Task: estimate the r2SCAN+rVV10 result for Ag3AuGa4Te8 (Pc, #7).
Answer: bulk modulus 51 GPa

Task: estimate the r2SCAN+rVV10 result for K3InSb2 (Ibam, #72).
Answer: bulk modulus 14 GPa